DFT results

detailed balance with unit sticking on rev-vdW-DF2 gives ScI3 adsorbed on the Al/Sc-terminated Al3Sc(111) surface (remark: this method missed its lab check on binding energies) a log10 of the desorption rate constant in s⁻¹ (200 °C) of -19.7, a log10 of the desorption rate constant in s⁻¹ (300 °C) of -13.2 and a log10 of the desorption rate constant in s⁻¹ (400 °C) of -8.7. B3LYP-D4/C-PCM predicts that the third transition state in the aqueous cleavage of the Si-O bond of Si(OSiH3)2(CH3)-OSiH3 (a cluster model of a low-k organosilicate) by water (helped by H2PO4⁻) (3 further explicit waters, etchant at 1 mol/L, associative path; at this point: Si-O breaks and H transfer) has a Si-O distance (bond to the leaving group) of 2.008 Å and a magnitude of the imaginary frequency of 645 cm-1.